SrSnO₃ (001) with a Ni (001) overlayer; r2SCAN+rVV10; interfacial separation: 1.02 angstrom